Calculated properties

When BeCo₄Mn₂Si (P4/mmm, #123) is calculated with DFT-r2SCAN, the ρ is 7.63 g cm⁻³, the E_coh is 4.51 eV atom⁻¹ and the total DOS at the Fermi energy is 0.41 per eV per atom. We ran DFT-r2SCAN on Ni₅Cu₂O₈ (Immm, #71) and found that its ρ is 6.39 g cm⁻³, its E_compound − E_competing phases is 36 meV/atom, its E_coh is 4.59 eV atom⁻¹ and its total DOS at the Fermi energy is 0.12 per eV per atom.